Calculated properties

We ran r2SCAN+rVV10 on Pd_6 cluster on the clean W-terminated WC(0001) surface (adsorbed without reacting with the surface) (remark: this method missed its lab check; a larger cell may hold a lower, longer shape) and found that its energy of the heaped or upright form less the flat-lying form is 2.02 eV.

We ran rev-vdW-DF2//r2SCAN+rVV10 on a full inhibitor layer of butyl(dimethylamino)dimethylsilane (bound by SiMe2(nBu)(NMe2) → SiC8H20N* + ½ H2) on bare W(110) (1.48 nm² cell, 2.0 molecules per nm²) (remark: r2SCAN+rVV10 missed its lab check on layers' densities and losses) and found that its mean reaction energy per molecule is -1.25 eV and its adsorption reaction energy of the weakest-bound molecule in the layer (negative = exothermic) is -0.73 eV.